{"formula": "Hf2CN (10-10)", "sg": "No. 164", "case": "5.5 Å film", "xc": "PBEsol", "surface energy [J/m²]": 2.70}
{"formula": "Ir2Al9 (001)", "sg": "No. 14", "case": "4.4 Å film", "xc": "PET-OMat-S (machine-learned potential)", "surface energy [J/m²]": 1.54}